DFT results

| Compound | Space group | System | Method | Remark | Result |
|---|---|---|---|---|---|
| amorphous In-Ga-Zn-O (In:Ga:Zn = 1:2:1) | - | O atom (bonded to 3 Ga; 3.02 Å from the defect) at an O vacancy (charge +2; the missing O was bonded to 1 In and 2 Ga; nearest metals Ga at 2.1 Å, Ga at 2.3 Å, In at 3.2 Å, In at 3.4 Å and Ga at 3.5 Å) | HSE06 on r2SCAN geometries | such values missed their lab check; a learned potential made the glass; the structure isn't a minimum in HSE06; includes a lasting rearrangement of the glass | oxygen-17 quadrupolar coupling C_Q 5.13 MHz |
| InGaZnO4 (R3m) with La on 11.1% of the Zn sites (1.4×10²¹ cm⁻³) | - | crystal with Ga and Zn in separate layers, periodic array of neutral dopants, at the undoped r2SCAN lattice, no spin-orbit coupling | LAK on r2SCAN geometries | not checked against measurements | penetration of the Fermi level into the rigid conduction band of the undoped host filled with as many electrons 1.309 eV; density of states at EF with the host bands unperturbed and EF shifted to give the same electron concentration 2.1e+21 per eV per cm³ |
| near-interface Si-O bond in HfO2/SiO2 on Si(110) | - | 1.0 Å into the amorphous SiO2 from interface 1, the upper (110) face of Si against SiO2, total charge 0, reaction: among the atoms of Si-O + H2, a step that breaks H-H and forms O-H and Si-H | HISS | one path at one site in one model; a more direct path may be much lower; may include a change elsewhere in the stack; the reactants have a lower arrangement; not checked against measurements | forward activation energy 1.56 eV |
| F-Ge(110) surface with each top Ge atom singly terminated | - | etch step (*Ge)(*GeF)2GeF + HF(g) → (*GeF)2GeF2 + *GeH (HF breaking the Ge-Ge back bond), 1.36 nm² cell | r2SCAN+rVV10 | this method missed its lab check on barriers | activation energy Ea with respect to the adsorbed reactant state 1.29 eV; energy of the transition state with respect to the infinitely separated reactants 0.87 eV; reverse activation energy 0.96 eV; overall activation barrier ΔE‡ (largest uphill difference between any state and a subsequent one) 1.29 eV |
| GaN (gallium nitride) | - | Mn_Ga–S_N center, charge 0, spin 5/2, about Cs symmetry, nucleus: Ga with 4 N at 1.91 to 1.96 Å, 3.22 Å from the atom with the most spin, mean of 2 alike | DD-PBE0 on HSE06 geometries | - | CQ(⁶⁹Ga) -9.72 MHz; net spin within the atom's Voronoi cell 0.009 electrons |
| monoclinic zirconium dioxide | #14 | Ca_Zr–Cl_O center, charge -2, spin 1/2, on the O site with 3 Zr at a mean 2.09 Å, about C1 symmetry, nucleus: Zr with 7 O at 2.06 to 2.29 Å, 5.56 Å from the atom with the most spin | DD-PBE0 on HSE06 geometries | hardly checked against measurements for such a metal; much of the isotropic part may be the PAW potential's error; the isotropic part is numerically unsure by about 3 MHz; the orbital term is left out, and may be large; the isotropic part lacks core polarization | a_iso(⁹¹Zr) -5.48 MHz |
| α-aluminum oxide | - | Ga_Al–V_O center, net spin 0 μB at charge +2 and 1 μB at charge +1, in a metastable form at charge +1 | DD-r2SCAN | one charge is never the lowest (negative U); such values missed their lab check | vertical transition energy for radiative electron capture, initial charge state +2 4.03 eV; vertical photoionization energy for electron emission from charge state +1 7.21 eV; vertical photoluminescence energy for hole capture at charge +1 2.94 eV; vertical photoionization energy for hole emission from charge state +2 6.12 eV |
| zinc-blende GaSb | F-43m | Pd on Ga's site | DD-RSH-CAM | an unsure finite-size correction; spin-orbit coupling matters here, and is left out; may be too deep; less sure for a partly filled d or f shell | charge-state transition level (0/-1) referenced to the VBM 0.29 eV; charge-state transition level (0/-1) under the CBM 0.72 eV; charge-state transition level (-1/-2) referenced to the VBM 0.66 eV; charge-state transition level (-1/-2) under the CBM 0.35 eV |